Compound	Symmetry	Method	Result
RbKIn2Cl4	P2/m	r2SCAN+rVV10	average Bader volume per Rb atom 27.5 Å³; average Bader volume per K atom 21.7 Å³; average Bader volume per In atom 31.9 Å³; average Bader volume per Cl atom 36.4 Å³
Rb₂NpBr₂Cl₄	I4/mmm, tetragonal	r2SCAN+rVV10	Np–Cl nearest-neighbor distance 2.59 Å; Np–Br nearest-neighbor distance 2.76 Å; Rb–Br nearest-neighbor distance 3.67 Å
Cs₂IF₇	C2/c, monoclinic	r2SCAN shifted to the HSE06 gap	principal index of refraction at λ = 589 nm with vibration direction 17° from c 1.65; index of refraction along b at a wavelength of 589 nm 1.68; refractive index at 589 nm in a direction 59° from the a axis 1.69
Y₄CuSe₃	I4/mmm, tetragonal	r2SCAN	Y 4d partial density of states at the Fermi level per eV per Y atom 1.03; Cu 3d partial density of states at the Fermi level per eV per Cu atom 0.094; Se 4p partial density of states at the Fermi level per eV per Se atom 0.10
Pb₂Cu(OH)₂Br₃	I4₁/acd, tetragonal	r2SCAN+rVV10	formation enthalpy -1.03 eV atom⁻¹
Sc₂ZrRh₅Si₂	P4/mbm, tetragonal	r2SCAN	ρλ product along the least favorable axis 88.5 ×10⁻¹⁶ Ω m²
Ra₂PbSe₃	Immm, orthorhombic	r2SCAN+rVV10	electric field gradient (EFG) Vzz at radium nuclei 5.03 ×10²¹ V/m²; ηQ(Ra) 0.95; electric field gradient (EFG) Vzz at lead nuclei 10.4 ×10²¹ V/m²; ηQ(Pb) 0.18
BiCu₆O₈	Fm3̄m, cubic	HSE06	calculated band gap 0.63 eV
Ca₃Ni₂Ga₄	C2/m, monoclinic	r2SCAN	B0 62 GPa
Cu₂AgZn₆	C2/m, monoclinic	r2SCAN	absorption cross section per unit volume of a small sphere in water from 400 to 700 nm 11 μm²/μm³; absorption cross section per unit volume of a small sphere in water from 700 to 1350 nm 3.5 μm²/μm³
Sr6Cr2RuO12	P-1	r2SCAN+U	electron effective mass 4.00 m0
Ag₂ZnAl	Imm2, orthorhombic	r2SCAN	ρλ product along the least favorable axis 13.7 ×10⁻¹⁶ Ω m²